Simulation summary

We ran RPBE//r2SCAN+rVV10 on the reaction O(surface) + 2 HF(g) → 2 F(surface) + H2O(g) on rearranged bare (010) surface of β-Ga2O3 after fluorine replaces 7.3 oxygen atoms per square nanometer in a ratio of 2 F to one O (1.37 nm² supercell) (remark: not checked against measurements; a rebuilt layer, which a real surface needn't reach) and found that its mean reaction energy (from 5.1 per nm² up to this coverage) is -1.30 eV.